Rb3TlCr2Br9 [P-3m1] by r2SCAN+U+rVV10 => total DOS at the Fermi energy calculated with SOC 0.08 per eV per atom
SrZnGa2Sn [No. 44] by r²SCAN => total DOS at the Fermi energy calculated with SOC 0.18 per eV per atom
Ba3Ca2Mg2Au4 [P-3m1] by r²SCAN => total DOS at the Fermi energy calculated with SOC 0.56 per eV per atom
YAgAu2Zn2 [No. 164] by r²SCAN => total DOS at the Fermi energy calculated with SOC 0.37 per eV per atom